Calculated properties

[HSE] beta-trisilicon tetranitride, K-for-Si substitution (K_Si), charge state -3, K relaxed off-center, resembling an interstitial–vacancy pair (remark: its small supercell probably lowers the symmetry): shortest K–N distance among the neighbors of K and of its initial site = 2.41 Å, d(K–N) for the 2nd closest N neighboring K or its starting site = 2.52 Å, interatomic distance between K and the 3rd through 4th nearest of the nitrogen atoms neighboring it or its unrelaxed position = 2.61 Å, d(K–N) for the 5th closest N atom among the neighbours of K and of its initial site = 4.16 Å